Computed values

## CoIrZnGa in F-43m
r²SCAN results
magnitude of the Co spin magnetic moment with spin-orbit coupling: 1.33 μ_B

## ZrNiPtAl in F-43m
r²SCAN results
volume: 15.5 Å^3/atom